[r2SCAN meta-GGA] low-density a-InGaZnO4 model with ρ = 4.75 g·cm⁻³, O atom (bonded to 2 In, 1 Ga and 1 Zn; 2.59 Å from the defect) at an O vacancy (charge 0; the missing O was bonded to 3 In and 1 Ga; nearest metals In at 2.0 Å, Ga at 2.0 Å, In at 2.2 Å, In at 2.5 Å and Zn at 3.5 Å) (remark: such values missed their lab check; a learned potential made the glass): ¹⁷O NMR quadrupolar coupling parameter C_Q = -2.14 MHz, η_Q = 0.62